Calculated properties

Y4Si2O7S3 [I41/amd] | r²SCAN | Y 4d electron count per atom (filled states) 1.4 | centre of gravity of the occupied Y 4d states with respect to the top of the valence band -3.92 eV | Si 3p electron count per atom (filled states) 0.9 | centre of gravity of the occupied Si 3p states with respect to the top of the valence band -6.30 eV | O 2p electron count per atom (filled states) 5.0 | centre of gravity of the occupied O 2p states with respect to the top of the valence band -4.68 eV
Nb2Fe3Sn [P63/mmc, no. 194] | r²SCAN | Sn 5p electron count per atom (filled states) 3.2 | Sn 5p-band center vs. E_F (occupied states) -3.81 eV
ordered Ba0.5Ca0.5Au2Sn [R-3m, no. 166] | r²SCAN | Ba 5p electron count per atom (filled states) 6.0 | Ba 5p-band center vs. E_F (occupied states) -13.64 eV | Au 5d electron count per atom (filled states) 9.8 | Au 5d-band center vs. E_F (occupied states) -4.54 eV | Sn 5s electron count per atom (filled states) 1.7 | Sn 5s-band center vs. E_F (occupied states) -7.13 eV
Ba2La4Sb3O2 [I4/mmm] | r²SCAN+rVV10 | Ba 5p electron count per atom (filled states) 5.9 | Ba 5p-band center vs. E_F (occupied states) -14.34 eV | La 5d electron count per atom (filled states) 1.9 | La 5d-band center vs. E_F (occupied states) -2.66 eV | La 4f electron count per atom (filled states) 0.2 | La 4f-band center vs. E_F (occupied states) -2.71 eV
Sc4AuAl12 [Im-3m, no. 229] | r²SCAN | Sc 3d electron count per atom (filled states) 2.1 | Sc 3d-band center vs. E_F (occupied states) -2.09 eV | Au 5d electron count per atom (filled states) 9.5 | Au 5d-band center vs. E_F (occupied states) -6.79 eV | Al 3p electron count per atom (filled states) 2.3 | Al 3p-band center vs. E_F (occupied states) -3.84 eV
Na2SrGeS4 [R3c, no. 161] | r²SCAN | Ge 4s electron count per atom (filled states) 1.2 | centre of gravity of the occupied Ge 4s states with respect to the top of the valence band -9.53 eV | Ge 4p electron count per atom (filled states) 2.2 | S 3p electron count per atom (filled states) 5.0 | centre of gravity of the occupied S 3p states with respect to the top of the valence band -1.47 eV
ZrNi3Zn9 [C2/m, no. 12] | r²SCAN | Zr 4d electron count per atom (filled states) 3.6 | Zr 4d-band center vs. E_F (occupied states) -2.01 eV | Ni 3d electron count per atom (filled states) 9.0 | Ni 3d-band center vs. E_F (occupied states) -1.87 eV | Zn 3d electron count per atom (filled states) 10 | Zn 3d-band center vs. E_F (occupied states) -7.53 eV
Nd6N3S4Cl [Pnma, no. 62] | r²SCAN | Nd 5d electron count per atom (filled states) 1.7 | centre of gravity of the occupied Nd 5d states with respect to the top of the valence band -2.46 eV | N 2p electron count per atom (filled states) 4.0 | centre of gravity of the occupied N 2p states with respect to the top of the valence band -1.12 eV | S 3p electron count per atom (filled states) 4.7 | centre of gravity of the occupied S 3p states with respect to the top of the valence band -2.04 eV
ScP3O9 [Cc, no. 9] | r²SCAN | Sc 3d electron count per atom (filled states) 1.1 | centre of gravity of the occupied Sc 3d states with respect to the top of the valence band -3.31 eV | P 3p electron count per atom (filled states) 1.1 | centre of gravity of the occupied P 3p states with respect to the top of the valence band -5.67 eV | O 2p electron count per atom (filled states) 5.0 | centre of gravity of the occupied O 2p states with respect to the top of the valence band -2.77 eV
Cd3O2 [Cc, no. 9] | r²SCAN | Cd 4d electron count per atom (filled states) 9.9 | centre of gravity of the occupied Cd 4d states with respect to the top of the valence band -8.02 eV | O 2p electron count per atom (filled states) 5.3 | centre of gravity of the occupied O 2p states with respect to the top of the valence band -2.81 eV
SrEuAg2Te2F2 [P4mm] | r²SCAN | Ag 4d electron count per atom (filled states) 9.8 | centre of gravity of the occupied Ag 4d states with respect to the top of the valence band -5.37 eV | Eu 5d electron count per atom (filled states) 0.9 | centre of gravity of the occupied Eu 5d states with respect to the top of the valence band -5.12 eV | Eu 4f electron count per atom (filled states) 7.0 | centre of gravity of the occupied Eu 4f states with respect to the top of the valence band -0.10 eV
Ho4IrIn [F-43m, no. 216] | r²SCAN | Ho 5d electron count per atom (filled states) 2.1 | Ho 5d-band center vs. E_F (occupied states) -1.79 eV | Ir 5d electron count per atom (filled states) 8.1 | Ir 5d-band center vs. E_F (occupied states) -2.86 eV | In 5s electron count per atom (filled states) 1.1 | In 5s-band center vs. E_F (occupied states) -5.83 eV
Y6Sb3As2Te [C2/m, no. 12] | r²SCAN+rVV10 | Y 4d electron count per atom (filled states) 2.0 | Sb 5s electron count per atom (filled states) 1.5 | Sb 5s-band center vs. E_F (occupied states) -9.53 eV | Sb 5p electron count per atom (filled states) 3.9 | Sb 5p-band center vs. E_F (occupied states) -2.61 eV | As 4s electron count per atom (filled states) 1.5
Y5Tl4In [P4/mmm, no. 123] | r²SCAN | In 5s electron count per atom (filled states) 1.2 | In 5s-band center vs. E_F (occupied states) -5.91 eV | In 5p electron count per atom (filled states) 2.2 | In 5p-band center vs. E_F (occupied states) -2.21 eV
C4H14Li2O12P4 [C2/c] | r²SCAN+rVV10 | O 2p electron count per atom (filled states) 5.0 | centre of gravity of the occupied O 2p states with respect to the top of the valence band -2.71 eV
C14H18Br2N2 [P1] | r²SCAN+rVV10 | C 2p electron count per atom (filled states) 2.9 | centre of gravity of the occupied C 2p states with respect to the top of the valence band -5.14 eV | H 1s electron count per atom (filled states) 0.7 | centre of gravity of the occupied H 1s states with respect to the top of the valence band -5.75 eV | N 2p electron count per atom (filled states) 3.2 | centre of gravity of the occupied N 2p states with respect to the top of the valence band -6.94 eV